1. In2GaP3 (I-4m2), (116) surface: r²SCAN surface energy per unit area 0.74 J/m2
2. WZrSi (Pnma, #62), (112) surface plane: GGA-PBEsol surface energy per unit area 2.64 J/m2
3. Ag2GeS3 (Cmc21), (010) surface: r2SCAN+rVV10 surface energy per unit area 0.41 J/m2
4. BaCuScS3 (Cmcm), (011) surface: r²SCAN surface energy per unit area 0.57 J/m2
5. silver metagermanate (P212121, #19), (011) surface plane: r²SCAN surface energy per unit area 0.66 J/m2
6. In3Te4 (R-3m, #166), (0001) surface plane: r2SCAN+rVV10 surface energy per unit area 0.15 J/m2
7. quadruple perovskite SmCu3Mn4O12 (Im-3), (110) surface: r²SCAN surface energy per unit area 1.47 J/m2
8. InSnSb (P3m1), (01-11) surface: RPBE surface energy per unit area 0.17 J/m2
9. Ca5Si3 (I4/mcm, #140), (001) surface plane: r²SCAN surface energy per unit area 0.92 J/m2
10. GdLiTe2 (R-3m, #166), (0001) surface plane: r2SCAN+rVV10 (remark: may be polar) surface energy per unit area 0.80 J/m2
11. Ti3Ge (I-4), (310) surface: r2SCAN+rVV10 surface energy per unit area 2.14 J/m2
12. MoSc2O6 (P42/mnm, #136), (110) surface plane: r²SCAN surface energy per unit area 0.79 J/m2
13. PtCo4 (I4/m, #87), (231) surface plane: r2SCAN+rVV10 surface energy per unit area 2.58 J/m2
14. ZnCd3Se4 (I-42m, #121), (103) surface plane: r2SCAN+rVV10 surface energy per unit area 0.66 J/m2
15. Pr2NdSi2 (P4/mbm), (101) surface: r²SCAN surface energy per unit area 1.14 J/m2
16. Hf3Si2 (P4/mbm, #127), (301) surface plane: r²SCAN surface energy per unit area 2.32 J/m2
17. V2NbC2 (R-3m, #166), (0001) surface plane: r²SCAN surface energy per unit area 2.28 J/m2
18. MgH2 (Pbca), (011) surface: r²SCAN surface energy per unit area 0.58 J/m2
19. IrNaSe2 (P-3m1, #164), (0001) surface plane: r2SCAN+rVV10 surface energy per unit area 0.71 J/m2
20. AlMgON (R3m, #160), (01-15) surface plane: r2SCAN+rVV10 (remark: may be polar) surface energy per unit area 2.65 J/m2
21. Fe12Tc (R-3, #148), (11-20) surface plane: r²SCAN surface energy per unit area 2.61 J/m2
22. CsPI3 (P21/c, #14), (11-1) surface plane: r2SCAN+rVV10 (remark: perhaps lowered by a distortion) surface energy per unit area 0.15 J/m2
23. SnAuTi6 (Pm-3, #200), (210) surface plane: r²SCAN surface energy per unit area 1.87 J/m2
24. In3CuPd2Er3 (P-62m, #189), (11-21) surface plane: r²SCAN surface energy per unit area 1.17 J/m2
25. MoZrO4 (I41/amd, #141), (213) surface plane: r2SCAN+U+rVV10 surface energy per unit area 1.57 J/m2
26. LaAl12 (I4/mmm), (001) surface: r²SCAN surface energy per unit area 0.95 J/m2
27. Co5Fe2Ge (Pbam, #55), (001) surface plane: r²SCAN surface energy per unit area 2.24 J/m2
28. Ga2GeI8 (C2/m, #12), (110) surface plane: r2SCAN+rVV10 surface energy per unit area 0.10 J/m2
29. ZnTi4C3 (P63/mmc, #194), (10-10) surface plane: r²SCAN surface energy per unit area 1.98 J/m2
30. Ag2Sr (Imma, #74), (121) surface plane: r²SCAN surface energy per unit area 0.63 J/m2
31. Cs2KSbBr6 (Fm-3m), (311) surface: r2SCAN+rVV10 surface energy per unit area 0.23 J/m2
32. Mg5NbRh6 (Cmmm), (132) surface: r²SCAN surface energy per unit area 1.83 J/m2